Simulation summary

Q: What does DD-RSH-CAM give for the W$_\text{Zn}$ defect in zinc selenide (remark: a charge may not be stable)?
A: The lower limit of the stable charge states is -1 e.

Task: estimate the DFT-HSE06 result for Ru on Ti's site in tetragonal BaTiO3 (P4mm) (remark: the perfect host is probably unstable at 0 K).
Answer: lower limit of the stable charge states -2 e

Task: estimate the r2SCAN with HSE06 band edges result for interstitial Ni in CaF2 (Fm-3m) (remark: a lower state may be missing; a further charge may be stable).
Answer: lower limit of the stable charge states -2 e

Task: estimate the r2SCAN with HSE06 band edges result for the Ni$_\text{In}$ defect in ordered In$_{0.125}$Al$_{0.875}$N (Cm, No. 8) (alloy with an ordered atomic arrangement) (remark: this method missed its lab check).
Answer: lower limit of the stable charge states -1 e

Task: estimate the DD-RSH-CAM result for the Mo$_\text{Al}$ defect in magnesium aluminate spinel (remark: a charge may not be stable).
Answer: lower limit of the stable charge states -2 e

Task: estimate the r2SCAN+rVV10 with HSE06 band edges result for the Li$_\text{Mo}$ defect in 2H-molybdenum disulphide (P6$_{3}$/mmc, No. 194) (remark: a charge may not be stable; a lower state may be missing; a further charge may be stable).
Answer: lower limit of the stable charge states -3 e

Task: estimate the DFT-HSE06 result for the Ir$_\text{Zr}$ defect in baddeleyite (zirconium dioxide).
Answer: lower limit of the stable charge states -3 e

Task: estimate the r2SCAN with HSE06 band edges result for the P$_\text{i}$ defect in PZT 50/50 (R3m, No. 160) (remark: a lower state may be missing; the guest may have taken a host atom's site).
Answer: lower limit of the stable charge states -3 e

Q: What does r2SCAN with HSE06 band edges give for the Ni$_\text{Ga}$ defect in ordered Ga$_{0.125}$Al$_{0.875}$N (Cm, No. 8) (alloy with an ordered atomic arrangement) (remark: this method missed its lab check)?
A: The lower limit of the stable charge states is -2 e.

Q: What does DD-RSH-CAM give for the Rh$_\text{Hf}$ defect in monoclinic hafnia (P2$_{1}$/c, No. 14) (remark: a further charge may be stable)?
A: The lower limit of the stable charge states is -3 e.

Task: estimate the r2SCAN with HSE06 band edges result for the Cr$_\text{i}$ defect in ceria (cerium dioxide) (remark: a lower state may be missing; a further charge may be stable).
Answer: lower limit of the stable charge states 1 e

Task: estimate the r2SCAN with HSE06 band edges result for H on F's site in rhombohedral YOF (R-3m) (remark: the carriers may be the host's own; a charge may not be stable).
Answer: lower limit of the stable charge states -2 e

Task: estimate the DFT-HSE06 result for the H$_\text{O}$ defect in disilicon dinitride oxide (Cmc2$_{1}$, No. 36) (remark: the carriers may be the host's own; a charge may not be stable; a further charge may be stable; this method missed its lab check).
Answer: lower limit of the stable charge states -1 e

Q: What does DFT-HSE06 give for the Zr$_\text{B}$ defect in Al$_{7}$BN$_{8}$ (Cm, No. 8) (alloy with an ordered atomic arrangement) (remark: a charge may not be stable; the carriers may be the host's own; this method missed its lab check)?
A: The lower limit of the stable charge states is -2 e.

Task: estimate the DFT-HSE06 result for interstitial Ta in 2H-WS2 (P63/mmc) (remark: a lower state may be missing; a charge may not be stable; a further charge may be stable; this method missed its lab check).
Answer: lower limit of the stable charge states -1 e

Q: What does r2SCAN+rVV10 with HSE06 band edges give for the Cr$_\text{Cd}$ defect in wurtzite cadmium selenide (remark: this method missed its lab check)?
A: The lower limit of the stable charge states is 0.00 e.

Q: What does r2SCAN+rVV10 with HSE06 band edges give for the Ta$_\text{i}$ defect in gamma-indium monoselenide (remark: a lower state may be missing)?
A: The lower limit of the stable charge states is -1 e.

Q: What does DFT-HSE06 give for the P$_\text{N}$ defect in h-boron nitride (remark: a charge may not be stable)?
A: The lower limit of the stable charge states is -2 e.

Task: estimate the r2SCAN with HSE06 band edges result for the Zr$_\text{Si}$ defect in alpha-silicon nitride (Wyckoff position 6c, coordinated by 4 N at an average distance of 1.74 Å) (remark: a charge may not be stable; a further charge may be stable; the carriers may be the host's own).
Answer: lower limit of the stable charge states -4 e

Task: estimate the r2SCAN+rVV10 with HSE06 band edges result for W on In's site in zinc-blende InP (F-43m).
Answer: lower limit of the stable charge states 0.00 e

Q: What does DD-RSH-CAM give for the Ge$_\text{Hf}$ defect in hafnon (hafnium silicate) (remark: a further charge may be stable)?
A: The lower limit of the stable charge states is -2 e.

Q: What does r2SCAN with HSE06 band edges give for the Au$_\text{i}$ defect in cubic indium(III) oxide (remark: a lower state may be missing; a further charge may be stable)?
A: The lower limit of the stable charge states is 0.00 e.

Q: What does DD-RSH-CAM give for the Mg$_\text{i}$ defect in zinc orthostannate (P4$_{1}$22, No. 91) (remark: a further charge may be stable; a lower state may be missing; this method missed its lab check)?
A: The lower limit of the stable charge states is 0.00 e.

Task: estimate the DD-RSH-CAM result for the Ba$_\text{Si}$ defect in zinc-blende Ge$_{0.5}$Si$_{0.5}$ (remark: a further charge may be stable; a charge may not be stable).
Answer: lower limit of the stable charge states -2 e